Computed values

Q: What does r2SCAN molecular dynamics give for the recoil ejection of AlF from the surface of AlN(10-10):F,H (F on each top Al, H on each top N) (14.74 eV of recoil energy imparted along the outward normal to the entire AlF moiety, attached via 3 Al–N bonds with its Al lying 1.56 Å beneath the topmost atom, 0.93 nm² simulation cell, 0 K, single run)?
A: The E_kin,⊥(AlF) at t = 6.91 fs is 13.15 eV, the E_kin,⊥(AlF) at t = 14.17 fs is 10.14 eV, the E_kin,⊥(AlF) at t = 22.4 fs is 7.14 eV, the E_kin,⊥(AlF) at t = 32.9 fs is 4.40 eV, the E_kin,⊥(AlF) at t = 46.4 fs is 2.59 eV and the E_kin,⊥(AlF) at t = 62.9 fs is 1.43 eV.